{"compound": "Ru(0001) at full monolayer H* coverage on fcc sites", "system": "MoF6 adsorbed, 1.01 nm² cell", "method": "r2SCAN+rVV10", "remark": "a structure isn't fully relaxed", "nearest-neighbour distance from the molecule's F to surface Ru [Å]": 3.19, "Bader net charge of the adsorbate [e]": -0.38}